Computed values

Y2Ag3BiS6 in C2/m; r2SCAN; shear modulus: 15.6 GPa; Young's modulus: 43.6 GPa; Poisson ratio: 0.39; density: 5.75 g/cm³; hydrostatic bulk modulus: 66.1 GPa; universal anisotropy index: 4.4
monoclinic Nb$_2$Ir$_2$SnGe in Pm, 193Ir Mössbauer spectrum; r2SCAN; mean isomer shift against Ir metal: 1.13 mm/s
PbMnCl4 in I41/amd; r2SCAN+U+rVV10; energy above hull: 93 meV/atom; density: 3.77 g/cm³; formation energy with spin-orbit coupling: -1.363 eV/atom
monoclinic Mg$_2$HfTiN$_4$ in P2/m; r2SCAN; electron density of states mass: 0.69 m_e; effective density of conduction states at 300 K: 1.4e+19 per cm³; distance to the next conduction band: 0.06 eV; hole mass: 0.58 m_e; hole density of states mass: 0.88 m_e; effective density of valence states at 300 K: 2.1e+19 per cm³
tetragonal FeIr$_3$ in I4/mmm; r2SCAN; interband ε2 (0.5 eV): 88; interband ε2 (0.75 eV): 76; interband ε2 (1 eV): 68; interband ε2 (1.25 eV): 58; interband ε2 (1.5 eV): 54; interband ε2 (2 eV): 42
rhombohedral PdRhSe$_3$ in R$\bar{3}$; r2SCAN; unscreened plasma energy of free electrons: 2.73 eV; lowest plasmon: 20.01 eV; sunlight absorbed by an opaque piece: 44 %; daylight through a 10 nm film: 25 %; width of hyperbolic range: 0.00 eV; mean interband ε2 from 800 to 2500 nm: 34
monoclinic C$_8$H$_8$CoN$_4$O$_2$S$_2$ in P2$_1$/c; r2SCAN+rVV10 shifted to the HSE06 gap; refractive index at 589 nm (at 18° from c): 1.72; refractive index at 589 nm (along b): 1.87; refractive index at 589 nm (at 24° from a): 2.45
triclinic C$_2$H$_9$N$_4$O$_4$PS in P$\bar{1}$; r2SCAN+rVV10 shifted to the HSE06 gap; refractive index at 589 nm (at 39° from a): 1.52; refractive index at 589 nm (at 31° from b): 1.76; refractive index at 589 nm (at 49° from c): 1.81